Computed values

crystal, space group, case, method, remark, E_f [eV]
CaBiO3, C2/c, "neutral O vacancy (site 2 of 3), 40-atom cell, from the pure elements", HSE06, doubtful: it includes the strain energy of another functional's geometry, 1.5
Ag₂Te₃Mo₃O₁₆, C2, "neutral Vac(O) center (site 6 of 8), 24-atom host supercell, chemical potentials taken from the elemental phases", r2SCAN, -, 2.9
Al₃Ga₃In₂Sb₈, P1, "neutral Vac(Al) center (site 1 of 3), 32-atom host supercell, chemical potentials taken from the elemental phases", r2SCAN, doubtful, 2.4
NiPdK₂H₆, P-3m1, "neutral Kᵢ center, 30-atom host supercell, chemical potentials taken from the elemental phases", r2SCAN, -, 0.8
VZrHfS₆, R3, "neutral Va(Zr) center, 36-atom host supercell, chemical potentials taken from the elemental phases", rVV10, -, 5.7
CsFeGaF6, P312, "neutral F vacancy, 27-atom cell, from the pure elements", r²SCAN+rVV10, doubtful: it includes the strain energy of another functional's geometry, 5.3
Na2LaTlI6, R3, "neutral La-on-Na antisite (site 2 of 2), 30-atom cell, from the pure elements", LDA, doubtful: it includes the strain energy of another functional's geometry, 0.9
Mo₃WS₃Se₅, P1, "neutral Se(S) center (site 3 of 3), 24-atom host supercell, chemical potentials taken from the elemental phases", vdW-DF-cx, doubtful: it includes the strain energy of another functional's geometry, 0.8
SnGe3Si6, Cm, "neutral Si vacancy (site 5 of 6), 30-atom cell, from the pure elements", PBEsol, doubtful, 1.8
AuPd₂Se₃, P-3m1, "neutral Pdᵢ center, 36-atom host supercell, chemical potentials taken from the elemental phases", TM, doubtful: it includes the strain energy of another functional's geometry, -0.2
Ti₄La₃CaO₁₂, Pm, "neutral Vac(O) center (site 6 of 8), 40-atom host supercell, chemical potentials taken from the elemental phases", r2SCAN, -, 6.5
Pd₁₂Mo, Im-3, "neutral Mo(Pd) center, 26-atom supercell, Pd-rich conditions", r2SCAN, -, 0.0
LaMnSbO6, P312, "neutral O interstitial, 27-atom cell, from the pure elements", PBEsol, -, 1.2
TiCu6Al6, C2/m, "neutral Ti-on-Cu antisite (site 2 of 2), 26-atom cell, from the pure elements", HSE06, doubtful: it includes the strain energy of another functional's geometry, 1.4
ZrY₆O₁₂, R-3, "neutral Vac(Y) center, 38-atom host supercell, chemical potentials taken from the elemental phases", HSE06, doubtful: it includes the strain energy of another functional's geometry, 11.6
TaCuRb₂S₄, Fddd, "neutral Vac(Rb) center, 32-atom host supercell, chemical potentials taken from the elemental phases", PET-OMat-S (machine-learned potential), -, 2.6
CuZr₄N₂, P2₁/m, "neutral Vac(Zr) center (3-fold site), 28-atom host supercell, chemical potentials taken from the elemental phases", SevenNet-0 (machine-learned potential), -, 2.5
Pt₆Sr₂BP, R-3m, "neutral Vac(Sr) center, 30-atom host supercell, chemical potentials taken from the elemental phases", PBEsol, -, 4.1
SnNiAuIn, P3m1, "neutral Vac(Sn) center (site 2 of 3), 36-atom host supercell, chemical potentials taken from the elemental phases", r2SCAN, doubtful, 1.9
AlGa₂N₃, C222₁, "neutral Vac(Ga) center (site 1 of 2), 48-atom host supercell, chemical potentials taken from the elemental phases", PBEsol, -, 7.6
SnZnAu₂Sr, I-4m2, "neutral Vac(Sn) center, 25-atom host supercell, chemical potentials taken from the elemental phases", PBEsol, -, 1.5
HfMn3Pt12, P4/mmm, "neutral Pt vacancy (site 3 of 5), 32-atom cell, from the pure elements", SevenNet-l3i5 (machine-learned potential), -, 1.7
pseudo-hollandite Cr₅TlS₈, -, "neutral Vac(Cr) center (site 3 of 3), 28-atom host supercell, chemical potentials taken from the elemental phases", HSE06, not the ground state; doubtful: it includes the strain energy of another functional's geometry, 5.3
PtRh₃La₂P₄, C222, "neutral Pt(Rh) center (4-fold site), 30-atom host supercell, chemical potentials taken from the elemental phases", PET-OMat-S (machine-learned potential), -, 0.1